{"formula": "B-type dysprosium oxide (20-1) surface", "case": "outermost layer O, subsurface O and 2 Dy", "xc": "r2SCAN", "outer atoms move out from slab middle (O) [Å]": -0.08}
{"formula": "C40 tungsten disilicide (0001) surface", "case": "outermost layer WSi2, subsurface WSi2", "xc": "r2SCAN", "outer atoms move out from slab middle (W) [Å]": -0.21, "outer atoms move out from slab middle (Si) [Å]": 0.06}
{"formula": "Ir3Sn7 (110) surface", "sg": "Im-3m", "case": "outermost layer a half-occupied layer of Sn, subsurface Ir", "xc": "r2SCAN", "outer atoms move out from slab middle (Sn) [Å]": -0.06}
{"formula": "SmVO3", "sg": "Pnma", "case": "(001) surface, ending in 2 O over O", "xc": "r2SCAN+U", "outer atoms move out from slab middle (O) [Å]": -0.20}